DFT results

Compound	Space group	Case	Theory	Remark	Result
ZrSiO4	I41/amd	Nb on Si's site	DD-RSH-CAM	less sure for a partly filled d or f shell; this method missed its lab check	donor level (+1/0) above Ev 5.61 eV; donor level (+1/0) below Ec 2.37 eV; acceptor level (0/−1) above Ev 6.44 eV; acceptor level (0/−1) below Ec 1.54 eV
amorphous InGaZnO4 (cooled at 3 K/ps)	-	O atom (bonded to 3 In and 1 Ga; 3.73 Å from the defect) at interstitial H (charge -1; as a hydroxyl; nearest metals Ga at 2.4 Å, In at 2.4 Å, Zn at 2.4 Å, In at 2.7 Å and Ga at 3.4 Å)	LAK on r²SCAN geometries	such values missed their lab check; a learned potential made the glass; metals trap two of the electrons, and in HSE06 such forms are almost never as stable as charge +1; includes a lasting rearrangement of the glass	¹⁷O quadrupolar coupling constant C_Q 2.69 MHz
clean TiN(100) slab	-	O atom (bonded to C and Si, and to Ti of the surface) of intact adsorbed SiMe3(OMe), coverage 0.86 per nm²	r²SCAN+rVV10	-	bonded O–C distance 1.44 Å; bonded O–Si distance 1.69 Å; length of the O-Ti bond to the substrate 2.38 Å; height h above the top non-H atom of the adsorbate-free slab 2.3 Å
amorphous Si3N4	-	reaction Si-N + H2S → Si-SH + H-N of one molecule with one Si-N bond, at one 1.65 Å bond picked for a low transition state and for a low product, with the attacked Si bonded to 4 N, and the leaving N to 3 Si at angles of 118° and 132° to the bond	rev-vdW-DF2 on r²SCAN+rVV10 geometries	the same calculation in r2SCAN+rVV10 missed its lab check on reaction energies; a learned potential made the glass; the molecule splits at another bond first; the attacked bond doesn't fully break	reaction energy relative to the gas-phase molecule and the pristine glass (negative = exothermic) 0.38 eV
OH-covered Cu₂O(100) (5.6 bridging OH per nm²), a model for native Cu oxide	-	bis(ethylcyclopentadienyl)ruthenium adsorbed on a full inhibitor layer of (dimethylamino)trimethylsilane (bound by SiMe3(NMe2) + H* → SiC3H9* + C2H7N; 2.8 per nm²), 1.43 nm² cell	transition-state theory on optB88-vdW//r²SCAN+rVV10	not checked against measurements; with estimated vibrations	Ea(molecular desorption, 250 °C) in the Arrhenius rate law 0.80 eV; decadic logarithm of the molecular desorption rate constant in s⁻¹ at 150 °C 8.7; decadic logarithm of the molecular desorption rate constant in s⁻¹ at 250 °C 10.6; decadic logarithm of the molecular desorption rate constant in s⁻¹ at 350 °C 11.8
cyclo[C(CHC)CHCHCHCH]_ad → CHCHCHCHCCHC_ad on the (111) surface of Ir	-	-	optB88-vdW//rev-vdW-DF2	not checked against measurements	reaction energy with each species adsorbed separately 0.08 eV
H-transfer step from adsorbed COOH to the Co(0001) surface, COOH* → CO₂* + H*	-	-	harmonic transition-state theory on rev-vdW-DF2	this method missed its lab check on barriers	log10 of the forward rate constant in s⁻¹ at 200 °C 4.9; log10 of the forward rate constant in s⁻¹ at 300 °C 6.5; log10 of the forward rate constant in s⁻¹ at 400 °C 7.5; log10 of the reverse rate constant in s⁻¹ at 300 °C, per site at unit coverages 2.3
amorphous In-Ga-Zn oxide (In:Ga:Zn = 3:1:2)	-	Zn atom (bonded to 3 O and 1 H; to 4 O without the defect; 1.67 Å from the defect) at interstitial H (charge -1; as H on metal; nearest metals Zn at 1.6 Å, Zn at 1.7 Å, Ga at 3.1 Å, In at 3.3 Å and In at 3.3 Å)	r2SCAN meta-GGA	such values missed their lab check; a learned potential made the glass; usually not the lowest form at this charge	zinc-67 quadrupolar coupling C_Q -17.5 MHz; quadrupolar asymmetry 0.18
LaPtGe	I4₁md	r2SCAN structure	LAK	-	vF (Fermi-surface average) 4.34 ×10⁵ m/s
thermal ALD of RuSi on Ru/Si-terminated CsCl-type RuSi(110) from Ru(dmbd)(CO)3, then SiCl4, then H2	-	doses: 10 Pa for 2 s then 100 Pa for 10 s then 100 Pa for 10 s, with 5 s purges, dmbd: 2,3-dimethylbutadiene	a mean-field microkinetic model on rev-vdW-DF2 (worse than guessing on published processes)	this model missed its lab check; growth from the precursor alone may be false; the model has no sink for the precursor's carbon, so any that stays limits growth; some by-products' volatility is assumed; no growth of RuSi, with solid C favoured; that may be false, as this functional puts deposition too far uphill	net growth per cycle (GPC) of Ru at 200 °C 0.00 atoms/nm²; net growth per cycle (GPC) of Si at 200 °C 0.00 atoms/nm²; net growth per cycle (GPC) of Ru at 300 °C 0.043 atoms/nm²; net growth per cycle (GPC) of Si at 300 °C 0.064 atoms/nm²
Rh (223)	Fm3̄m	unreconstructed, vicinal to (111)	r²SCAN+rVV10 on rescaled PBEsol geometries	not checked against measurements; run without spin, though a magnetic state lies lower	surface formation energy 2.87 J m⁻²
gaseous In(allyl)3	-	-	PBE0-D3(BJ)	-	minimum In-C distance from the central atom to a ligand 2.192 Å; r_max(In–C), central atom to ligand 3.694 Å; IAO net atomic charge on the central indium atom 0.97 e; QTAIM charge on the central In 1.21 e
TaCl5 adsorbed on Si0.5Ge0.5(100)-(2×1), with one Cl on each dimer atom	-	coverage 0.82 per nm², intact	r²SCAN+rVV10	not checked against measurements; one random arrangement of the alloy	E_ads (negative for stable adsorption) -0.45 eV
the gas-phase reaction Mo(O)HBr2 → MoOBr + HBr	-	-	ωB97M(2)//PBE0-D3(BJ)	not checked against measurements; the saddle lies below the separated products; the products need a change of spin	single-step enthalpy barrier at 298 K 219.5 kJ/mol
wurtzite ZnO	P6₃mc	oxygen divacancy (Va(O)–Va(O)), charge +2, atom: O with 4 Zn at 1.89 to 2.03 Å, 3.2 Å from the defect	r2SCAN meta-GGA	the vacancy's electrons may be shared out unevenly	ground-state Bader charge of O -1.25 e; defect-induced change in the Bader charge on oxygen 0.02 e
bare NiSi(010), in the setting Pnma, whose b is the shortest axis	-	surface Si atom (bonded to H, 4 Ni and Si; 0.1 Å above the adsorbate-free surface's top heavy atom; one of 2 alike) beside reacted AlH3(NMe3) (split into C3H11AlN (on Ni and Si) and H (on Si)), coverage 0.89 per nm²	RPBE ΔSCF on r²SCAN+rVV10 geometries	its lab check passed, but had no case like this; the thin slab distorts; the surface is metastable, as it has a lower form; other products may be lower	Si 2p3/2 XPS peak position on a Fermi-referenced binding-energy scale calibrated with one measured line 99.51 eV; binding energy offset of the silicon 2p3/2 photoemission peak from the substrate's own peak -0.17 eV